First-principles data

NiCu2Zn (No. 225)
functional: PET-OMat-S (machine-learned potential)
single-crystal elastic constant C11: 136.1 GPa
single-crystal elastic constant C12: 146.6 GPa
single-crystal elastic constant C44: 100.1 GPa

BiSbO4 (I41/a)
functional: DFT (PBEsol)
remark: doubtful: the cell is unstable against strain in DFT
single-crystal elastic constant C11: 192.3 GPa
single-crystal elastic constant C12: 151.4 GPa
single-crystal elastic constant C13: 79.34 GPa
single-crystal elastic constant C33: 166.2 GPa
single-crystal elastic constant C44: 22.77 GPa

InSnAs (F-43m)
functional: PET-OMat-S (machine-learned potential)
remark: doubtful: the cell is unstable against strain in DFT
single-crystal elastic constant C11: 52.25 GPa
single-crystal elastic constant C12: 48.16 GPa
single-crystal elastic constant C44: -9.50 GPa

AgSnSb (F-43m)
functional: DFT-LDA
single-crystal elastic constant C11: 101.4 GPa
single-crystal elastic constant C12: 56.73 GPa
single-crystal elastic constant C44: 0.17 GPa